Calculated properties

According to r2SCAN on r2SCAN+rVV10 geometries, a slab model of the orthorhombic Pca21 ZrO2 (010) surface (free-standing, 2 cation layers) (polar axis c, with 2 × (O replaced by 2 F) on each face per 27 Å² cell) (remark: not checked against measurements; it may have no barrier to the lower form; only metastable) has a surface energy γ (mean of both faces, relative to the crystal and free HF and H2O at 0 K) of -1.04 J m⁻² and a relative energy ΔE with the bulk m-phase (P21/c) and isolated HF and H2O at 0 K as reference states of -821.6 meV per cation.
At the r2SCAN on r2SCAN+rVV10 geometries level, a free-standing (111)-cut slab of CaF₂-type CeO2 (Fm-3m) containing 5 cation planes (with 3 × (O replaced by 2 F) on each face per 51 Å² cell) (remark: not checked against measurements) shows a surface energy γ (mean of both faces, relative to the crystal and free HF and H2O at 0 K) of -0.53 J m⁻², an energy relative to the bulk cubic (fluorite, Fm-3m) phase and free HF and H2O at 0 K of -168.1 meV per cation, an oxygen-to-fluorine substitution energy of the bare film per O replaced by 2 F (reactant HF, byproduct H2O, negative if favorable) of -1.455 eV and a magnitude of the vacuum-level offset between the two faces of 0.00 eV.
At the r2SCAN+rVV10 on rescaled PBEsol geometries level, the (153) surface of TiN (Fm-3m) (unreconstructed, vicinal to Ti-ended (111), second lowest-energy edge termination in PBEsol at midway chemical potentials, whose least coordinated atom is Ti with 2 neighbours, stoichiometric) (remark: not checked against measurements; run without spin, though a magnetic state lies lower) shows a surface energy γ (chemical potentials midway between the pure elements' limits) of 4.20 J m⁻².
According to HSE06 on r2SCAN+rVV10 geometries, an unsupported (001) nanosheet of 3 cation layers taken from the θ polymorph of Al2O3 (C2/m) (indexed on a 11.8 × 2.9 × 5.6 Å cell, bare) (remark: not checked against measurements; it may have no barrier to the lower form; only metastable) has a surface energy γ (mean of both faces) of 1.91 J m⁻², an energy relative to the bulk α (corundum, R-3c) phase of 725.4 meV per cation and a magnitude of the vacuum-level offset between the two faces of 0.66 eV.
At the LDA on r2SCAN+rVV10 geometries level, a slab model of the orthorhombic Pca21 Hf0.5Zr0.5O2 (010) surface (free-standing, 5 cation layers) (polar axis c, Hf and Zr in alternate planes, bare) (remark: not checked against measurements; it may have no barrier to the lower form; only metastable) shows a surface energy γ (mean of both faces) of 2.15 J m⁻², a ΔE vs. bulk monoclinic (P21/c) of 756.7 meV per cation and a magnitude of the vacuum-level offset between the two faces of 0.17 eV.
According to LDA on r2SCAN+rVV10 geometries, a P-3m1 hexagonal La2O3 (11-20) film, free-standing, 9 cation layers (indexed on a 3.9 × 3.9 × 6.1 Å cell, bare) (remark: not checked against measurements) has a surface energy γ (mean of both faces) of 1.22 J m⁻², a film energy relative to the bulk hexagonal (P-3m1) phase of 350.2 meV per cation and a magnitude of the vacuum-level offset between the two faces of 0.00 eV.
At the r2SCAN+rVV10 level, a free-standing rock-salt (Fm-3m) AlN(100) slab with 8 cation layers (2×2 cell, with 2 HF taken up on each face per 32 Å² cell) (remark: not checked against measurements; it may have no barrier to the lower form; only metastable) shows a surface energy γ (mean of both faces, relative to the crystal and free HF at 0 K) of 0.23 J m⁻², a formation energy from bulk wurtzite (P63mc) and free HF molecules at 0 K of 318.3 meV per cation, an integral adsorption energy per HF, starting from the uncovered film (negative for exothermic uptake) of -1.605 eV and an excess energy over the most stable geometry identified for the same slab of 220 meV per cation.
According to one-shot HSE06 on r2SCAN+rVV10 orbitals and geometries, a free-standing (101) film of 6 cation layers cut from rutile (P42/mnm) TiO2 (2×1 cell, with 1 × (3 O replaced by 2 N) on each face per 50 Å² cell) (remark: not checked against measurements) has a surface energy γ (mean of both faces, relative to the crystal and free NH3 and H2O at 0 K) of 1.95 J m⁻², a formation energy from the clean slab per 2 N substituted for 3 O (NH3 consumed, H2O released, negative if exothermic) of 2.634 eV and an IP − IP_bare (each from the bulk valence band edge and averaged over both faces) of 0.51 eV.